Computed values

Crystal & Space group & Case & Method & Result \\
\hline
In$_{3}$Al$_{2}$NSb$_{4}$ & C2 & - & r²SCAN & average of the 4 shortest interatomic distances from the N site 2.090 angstrom \\
TiNb$_{5}$NiPt & Pmm2 & (100) plane strained biaxially by +1.5%, remaining dimensions unchanged & HISS+SOC & calculated bandgap 0.00 eV \\